DFT results

Compound	System	Theory	Remark	⁸⁷Sr quadrupolar coupling constant CQ [MHz]	Spin-up minus spin-down electron count in the atom's Voronoi cell [electrons]
antiferrodistortive SrTiO₃	V_O-Al_Ti, charge +2, spin 1/2, on the O site with 4 Sr and 2 Ti at a mean 2.49 Å, about C1 symmetry, nucleus: Sr with 12 O at 2.65 to 2.91 Å, 2.79 Å from the atom with the most spin	DD-PBE0 on HSE06 geometries	some of the distortion may be the host's own	-13.4	-0.005